Calculated properties

GeTeSe (space group P21/m) by r2SCAN+rVV10 -> free-carrier plasma frequency 0.50 eV, rms Fermi velocity ⟨v_F²⟩^(1/2) 3.33 ×10⁵ m/s, interconnect figure of merit ρλ 746 ×10⁻¹⁶ Ω m², lowest free-carrier plasma energy 0.21 eV, largest principal value of ω$_{p}$ 0.70 eV, product of bulk resistivity and mean free path (ρ$_{0λ}$) along the optimal axis 410 ×10⁻¹⁶ Ω m²
CaWN$_{3}$ (space group C2/m, No. 12) by HSE06 -> calculated smallest valence-to-conduction band separation at the same k-point 1.48 eV, calculated electronic band gap E$_{g}$ with SOC included 1.44 eV, calculated direct band gap with SOC 1.47 eV
K$_{2}$LiGa$_{3}$F$_{12}$ (space group R$\bar{3}$m, No. 166) by r2SCAN -> splitting of the top two valence bands 0.00 eV
FeRhI6 (space group P-31m) by r2SCAN+U+rVV10 -> net magnetization 0.00 μ_B/atom
PtZn$_{2}$ (space group Immm, No. 71) by r2SCAN -> interband part of Im ε(ω) at a photon energy of 3 eV 9.5, interband part of Im ε(ω) at a photon energy of 5 eV 7.5
Pb$_{2}$Cu(AsO$_{4}$)$_{2}$ (space group C2/m, No. 12) by r2SCAN -> volume per atom 15.8 A^3/atom
Cu$_{2}$ZrSeS$_{2}$ (space group C2/m, No. 12) by r2SCAN -> electron mass parallel to the b-axis 0.45 m₀, m$_{e}$* (18° from a*) 1.0 m₀, electron effective mass m$_{e}$* at 18° from c 2.9 m₀
RhGeRuO$_{6}$ (space group P4$_{2}$nm, No. 102) by r2SCAN -> magnetic moment on the rhodium atom -0.21 μ_B, magnetic moment on the ruthenium atom 0.79 μ_B
Ca11Cu4In9 (space group Cmmm) by r2SCAN -> density of states at the Fermi level 0.44 per eV per atom
KLi3Cu4F12 (space group C2/m) by r2SCAN shifted to the HSE06 gap -> refractive index n at 62° from [100] (λ = 589 nm) 1.53, refractive index n$_{b}$ at 589 nm 1.58, principal refractive index at 589 nm (axis inclined 18° to c) 1.60
LuCoGe (space group Pnma, No. 62) by r2SCAN -> formation energy -0.64 eV/atom
K$_{2}$AgGeBr$_{6}$ (space group P2$_{1}$/c, No. 14) by r2SCAN+rVV10 -> calculated E$_{g}$ 0.00 eV
C$_{12}$H$_{18}$BBrN$_{3}$P (space group P$\bar{1}$, No. 2) by r2SCAN+rVV10 -> formation energy -0.04 eV/atom
CaRuF$_{6}$ (space group R$\bar{3}$, No. 148) by r2SCAN -> ΔE$_{hull}$ 0.0 meV/atom, E$_{coh}$ per atom 4.55 eV/atom, ρ 3.54 g/cc
LaZrF$_{7}$ (space group P2$_{1}$, No. 4) by r2SCAN -> occupation n_5d per La atom 0.8, band center ε_5d − E$_{VBM}$ of occupied La states -1.99 eV, occupation n_4f per La atom 0.2, band center ε_4f − E$_{VBM}$ of occupied La states -1.24 eV, occupation n_4d per Zr atom 1.5, band center ε_4d − E$_{VBM}$ of occupied Zr states -2.54 eV
Zr$_{2}$CP (space group P6$_{3}$/mmc, No. 194) by r2SCAN -> interband part of Im ε(ω) at a photon energy of 3 eV 14, interband part of Im ε(ω) at a photon energy of 5 eV 9.7
Sc2Cu2Si3 (space group Cmcm) by r2SCAN -> absorption cross section per unit volume of a small sphere in water from 400 to 700 nm 12 μm²/μm³, absorption cross section per unit volume of a small sphere in water from 700 to 1350 nm 4.6 μm²/μm³
ErPdAs (space group Pnma, No. 62) by r2SCAN -> reflectivity (450 nm) 44 %, reflectivity (550 nm) 48 %, reflectivity (633 nm) 47 %, reflectivity (650 nm) 47 %
Rb$_{2}$BaMo$_{2}$O$_{8}$ (space group R$\bar{3}$m, No. 166) by r2SCAN shifted to the HSE06 gap -> zero-frequency electronic refractive index 1.83, ε$_{∞}$ 3.36, 589 nm refractive index 1.87, zero-frequency electronic birefringence Δn(0) 0.007, double refraction for 589 nm light 0.009, Abbe number (ν$_{d}$) 36
YPt$_{4}$Zn (space group F$\bar{4}$3m, No. 216) by r2SCAN -> EFG V$_{zz}$ (Y) 0.00 ×10²¹ V/m², EFG V$_{zz}$ (Zn) 0.00 ×10²¹ V/m²
Cs$_{2}$Co$_{2}$PdSe$_{4}$ (space group Fmmm, No. 69) by r2SCAN+rVV10 -> m$_{e}$*[100] 0.76 m₀, electron mass parallel to the b-axis 2.3 m₀, effective electron mass in the c direction 2.3 m₀
PaRuZn$_{2}$ (space group P2$_{1}$/m, No. 11) by r2SCAN -> average QTAIM charge of Pa 1.40 e, average QTAIM charge of Ru -0.96 e, average QTAIM charge of Zn -0.22 e
Nd3CuGeSe7 (space group P63) by r2SCAN+rVV10 -> occupation n_4p per Se atom 4.6, band center ε_4p − E$_{VBM}$ of occupied Se states -2.51 eV
Zn2Ga5Al5 (space group C2/m) by r2SCAN -> worst-axis ρ$_{0λ}$ 10.7 ×10⁻¹⁶ Ω m²
Rb$_{5}$LiSb$_{2}$ (space group P6$_{3}$/mmc, No. 194) by r2SCAN+rVV10 -> density-of-states mass of conduction electrons 0.19 m₀, conduction band effective density of states N$_{c}$ at 300 K 2.1e+18 per cm³, energy separation between the two lowest conduction bands 0.68 eV, m$_{h}$ 3.1 m₀, m$_{dh}$* 5.9 m₀, valence-band effective DOS at 300 K 3.6e+20 per cm³
Cu$_{2}$NiSnS$_{4}$ (space group P1, No. 1) by r2SCAN -> net magnetization 0.00 μ_B/atom
MgTa2Ru3 (space group P4/mmm) by r2SCAN -> calculated electronic band gap E$_{g}$ with SOC included 0.00 eV
BaInO$_{3}$ (space group Pm$\bar{3}$m, No. 221) by r2SCAN (remark: metallic, and in good metals electrons carry most of the heat) -> bulk/shear modulus ratio 2.56, longitudinal sound velocity 5.22 km/s, shear-wave speed c$_{s}$ 2.64 km/s, mean sound speed 2.96 km/s, characteristic Debye temperature Θ 357 K, κ$_{L}$,min 0.95 W/(m K)
C6H12O2 (space group P-1) by r2SCAN+rVV10 -> occupation n_2p per C atom 2.9, band center ε_2p − E$_{VBM}$ of occupied C states -3.69 eV, occupation n_1s per H atom 0.7, band center ε_1s − E$_{VBM}$ of occupied H states -3.91 eV, occupation n_2p per O atom 4.5, band center ε_2p − E$_{VBM}$ of occupied O states -2.95 eV
Ag2CuAlSe4 (space group I-4) by HSE06 -> calculated E$_{g}$ 0.00 eV
Y$_{5}$Au$_{2}$Sn (space group I4/mcm, No. 140) by r2SCAN -> formation energy -0.78 eV/atom
Ag$_{25}$Bi$_{3}$O$_{18}$ (space group P$\bar{3}$, No. 147) by r2SCAN -> occupation n_2p per O atom 5.0, band center ε_2p − E$_{VBM}$ of occupied O states -3.39 eV